{"compound": "trigonal Ga₂Ir₂Si", "space_group": "No. 164", "system": "(01-11) surface", "method": "PBEsol", "work function [eV]": 4.82}
{"compound": "tetragonal Zr₂BiO₂", "space_group": "No. 139", "system": "(105) surface", "method": "r2SCAN", "work function [eV]": 4.12}
{"compound": "orthorhombic Al₂O", "space_group": "No. 69", "system": "(131) surface", "method": "r²SCAN+rVV10", "work function [eV]": 4.05}
{"compound": "trigonal SnAg₂", "space_group": "No. 164", "system": "(10-11) surface", "method": "r²SCAN+rVV10", "work function [eV]": 4.18}
{"compound": "Ac2InGe2", "space_group": "P4/mbm", "system": "(211) surface", "method": "PBEsol", "work function [eV]": 3.31}
{"compound": "CaRhSn2", "space_group": "Cmcm", "system": "(041) surface", "method": "r2SCAN", "work function [eV]": 3.68}
{"compound": "trigonal Pd₂CoMn₃", "space_group": "No. 164", "system": "(11-20) surface", "method": "r2SCAN", "work function [eV]": 4.35}
{"compound": "tetragonal ordered Hf₀.₅Zr₀.₅Cu", "space_group": "No. 99", "system": "(110) surface", "method": "r2SCAN", "work function [eV]": 4.18}